First-principles data

r2SCAN meta-GGA run on ZrNiGa2 [Cmcm] finished: nearest neighbours (Ni–Ga) = 2.43 Å, nearest neighbours (Zr–Ni) = 2.71 Å
r2SCAN meta-GGA run on BaMg2ZnGa [I4mm] finished: permittivity at 633 nm (ε1) = -7.2, permittivity at 633 nm (ε2) = 20